PET-MAD-S 1.6 (machine-learned potential) predicts that Li₄HF₃ [Pm3̄m, cubic] has a Hill-averaged shear modulus GH of 52.35 GPa, a Hill Young's modulus EH of 123.3 GPa, a second-order elastic constant C11 of 120.0 GPa, a second-order elastic constant C12 of 35.48 GPa, a second-order elastic constant C44 of 60.39 GPa and a Poisson's ratio from the Hill-averaged bulk and shear moduli of 0.177.
PBEsol predicts that Ba2InBiO6 [R-3] has a ΔEf of -2.0 eV atom⁻¹.
HSE06 gives Hf₂TiCoV₄Ge₄ [Amm2, orthorhombic] (at 15 GPa) a volume per atom of 14 Å^3/atom.
r²SCAN predicts that Cs₂SnCl₄I₂ [I4/mmm, tetragonal] has a total (electronic + ionic) dielectric constant of 7.
LDA predicts that anti-CdI2-type Ti₂O [P3̄m1, trigonal] has a ΔEf of -2.1 eV atom⁻¹.
r²SCAN predicts that Cu₂HgSnSTe₃ [Cm, monoclinic] (at 1.5 GPa) has an electronic density of states near the Fermi level (within about 0.2 eV) of 0.053 states/eV per atom.
PET-MAD-S 1.6 (machine-learned potential) gives ordered BaCaSi₀.₅Ge₀.₅S₄ [Pm, monoclinic] a volume per atom of 25 Å^3/atom.
LDA predicts that AgIn₂AsS₂ [I4̄m2, tetragonal] (at 2 GPa) has a calculated band gap Eg of 0.0 eV.
HSE06 predicts that Y2TeSeF2 [C2/m] (-0.5% biaxial strain in the (010) plane) has a calculated direct gap Eg,dir of 1.746 eV.
evGW@r2SCAN predicts that GaAlS₂Se [Cm, monoclinic] (+2.4% uniaxial strain along [010]) has a calculated direct gap Eg,dir of 3.869 eV.
LMBJ predicts that CaSc₂O₄ [P2₁/m, monoclinic] (remark: doubtful) has a directionally averaged hole effective mass (harmonic mean) of 1.520 m0.
GW (G₀W₀@r2SCAN) gives CdI2-type VI₂ (remark: doubtful: the step to a band edge, which was taken from another method's bands, may not hold here) a calculated band gap Eg of 3.0 eV.
PBEsol gives Pt₂PdCu₃ [P4/mmm, tetragonal] a lowest q = 0 optical phonon frequency ν_opt (minus sign if imaginary) of 67.86 1/cm.
r2SCAN-L gives ZnZrRuRh [F-43m] a ΔEf of -0.5 eV atom⁻¹.
B3LYP+SOC predicts that SrHOI [P63mc] (at 6 GPa) has a calculated band gap Eg of 5.1 eV.
r²SCAN gives RbLiTeCl6 [P312] a unit cell dimension a of 6.644 Å, a cell length c of 7.359 Å, a mass density of 2.554 g/cm³ and an average nearest-neighbour interatomic distance of 2.644 Å.
r²SCAN gives ordered Mg₀.₂₅Cd₀.₂₅Zn₀.₅O [P3m1, trigonal] a ΔEf of -1.8 eV atom⁻¹.
HSE06+D3 gives LiTlO [R3̄m, rhombohedral] a unit cell dimension a of 3.358 Å, a cell length c of 27.81 Å, a mass density of 8.341 g/cm³ and an average nearest-neighbour interatomic distance of 2.140 Å.
rVV10 gives ordered MgS₀.₅Te₀.₅ [I4̄2d, tetragonal] (at 1 GPa) a calculated band gap Eg of 2.4 eV.
r²SCAN gives In₄Bi [P3̄m1, trigonal] (+1.6% uniaxial strain along [1-100], other dimensions held) (remark: without LO-TO splitting) a highest phonon wavenumber at q = 0 (without LO–TO splitting) of 109 1/cm.
r²SCAN gives RbTaF₃ [Pm3̄m, cubic] (remark: without LO-TO splitting) a highest phonon wavenumber at q = 0 (without LO–TO splitting) of 441 1/cm.
HSE06 gives ordered GaTa₀.₅Nb₀.₅O₄ [P2, monoclinic] a calculated direct gap Eg,dir of 5.073 eV, a Hill-averaged shear modulus GH of 89.88 GPa, a Hill Young's modulus EH of 237.4 GPa, a Poisson's ratio from the Hill-averaged bulk and shear moduli of 0.321, a longitudinal wave speed cL in a polycrystal of 6.935 km s⁻¹ and a polycrystalline transverse sound velocity of 3.562 km s⁻¹.
rMGGAC predicts that Bi₂S₂Se [R3̄m, rhombohedral] (+1.6% uniaxial strain along [1-100], other dimensions held) has a calculated band gap Eg of 1.4 eV.
r2SCAN+D3(BJ) gives ordered Ga₂Si₀.₅Ge₁.₅O₇ [R3̄m, rhombohedral] a directionally averaged hole effective mass (harmonic mean) of 1.259 m0.
r2SCAN+D3(BJ) gives Al3GaP2As2 [Amm2] (+0.8% uniaxial strain along [100]) a volume per atom of 21 Å^3/atom.
MACE-MPA-0 (machine-learned potential) predicts that CdPtSn₂O₆ [Cmmm, orthorhombic] (-0.75% uniaxial strain along [001]) has a volume per atom of 13 Å^3/atom.
HLE17 predicts that MoNb₅N₆ [P6̄m2, hexagonal] has an electronic density of states near the Fermi level (within about 0.4 eV) of 0.319 states/eV per atom.
r2SCAN+D3(BJ)-ATM predicts that Li₆AsO₅I [F4̄3m, cubic] (remark: doubtful) has a directionally averaged hole effective mass (harmonic mean) of 2.821 m0.
r²SCAN predicts that TaTiZn₄ [Pmmm, orthorhombic] has a calculated band gap Eg of 0.0 eV.
PET-OMAD-S (machine-learned potential) predicts that Hf₂AuC [R3m, rhombohedral] has a lowest q = 0 optical phonon frequency ν_opt (minus sign if imaginary) of 73.69 1/cm.
HSE06 predicts that AgInTe2 [I-42d] (+2.25% uniaxial strain along [110]) has a lowest q = 0 optical phonon frequency ν_opt (minus sign if imaginary) of 31.96 1/cm.
r²SCAN predicts that AuIrO₂ [P6₃/mmc, hexagonal] has a ΔEf of -0.4 eV atom⁻¹.